DFT results

formula  theory  remark  result
the reaction CCHC(O)CHC* → CCHCO* + CHC* on Ru(0001)  harmonic transition-state theory on RPBE//rev-vdW-DF2  -  log10(k1/s⁻¹), forward step, T = 200 °C 1.7; log10(k1/s⁻¹), forward step, T = 300 °C 3.8; log10(k1/s⁻¹), forward step, T = 400 °C 5.2; log10 of the reverse rate constant in s⁻¹ at 300 °C, per site at unit coverages 3.6
loss of one H atom from adsorbed CH2CH2I to the Mo(110) surface, leaving CH2CHI* and H*  harmonic transition-state theory on RPBE//rev-vdW-DF2  the path may rise further; only an estimate, as no saddle converged; a reactant or product has no intact minimum  log10(k1/s⁻¹), forward step, T = 200 °C 10.4; log10(k1/s⁻¹), forward step, T = 300 °C 10.8; log10(k1/s⁻¹), forward step, T = 400 °C 11.0